Calculated properties

PBE0-D3(BJ)//ωB97X-D3(BJ) run on gas-phase ligand exchange Rh(EtCp)(cod) + Al(CH3)3 → Rh(CH3)(cod) + Al(EtCp)(CH3)2, cod: 1,5-cyclooctadiene (remark: not checked against measurements) finished: reaction enthalpy ΔHr (298 K) = 150.5 kJ/mol
CCSD(T)//ωB97X-D3(BJ) run on ligand redistribution RuH2F3(g) + SiH4(g) → RuH3F2(g) + SiH3F(g) (remark: not checked against measurements; a species has a lower, rearranged form; a species is a high-lying doublet, not what would really form) finished: reaction enthalpy ΔHr (298 K) = -262.2 kJ/mol
ωB97M-V//ωB97X-D3(BJ) run on protolytic elimination of HF from HfF4 + PH3 to form Hf(PH2)F3 in the gas phase (remark: this method missed its lab check on transition metals' reaction enthalpies) finished: reaction enthalpy ΔHr (298 K) = 167.2 kJ/mol, ΔrG(100 °C, 1 bar) = 159.8 kJ/mol, ΔrG(200 °C, 1 bar) = 157.9 kJ/mol, ΔrG(300 °C, 1 bar) = 155.9 kJ/mol, ΔrG(400 °C, 1 bar) = 153.7 kJ/mol
CCSD(T)//ωB97X-D3(BJ) run on protolytic elimination of CH4 from TaH2(CH3)Cl2 + H2 to form TaH3Cl2 in the gas phase (remark: the same calculation in ωB97M-V missed its lab check on transition metals' reaction enthalpies) finished: reaction enthalpy ΔHr (298 K) = -21.3 kJ/mol
PW6B95-D3(BJ)//ωB97X-D3(BJ) run on gas-phase ligand exchange Rh(hfac)(CO)2 + SiH2Cl2 → RhCl(CO)2 + SiH2ClOC(CF3)(CHC(CF3)(O)), hfac: hexafluoroacetylacetonate (remark: not checked against measurements) finished: reaction enthalpy ΔHr (298 K) = 108.1 kJ/mol
r²SCAN-D4//ωB97X-D3(BJ) run on ligand redistribution InH2Cl(g) + SiH4(g) → InH3(g) + SiH3Cl(g) (remark: not checked against measurements) finished: reaction enthalpy ΔHr (298 K) = 40.9 kJ/mol